Calculated properties

compound & space group & theory & energy of formation [eV/atom] \\
\hline
C$_{2}$Cr$_{4}$LaLu$_{3}$Si$_{4}$ & #38 & HSE & -0.2 \\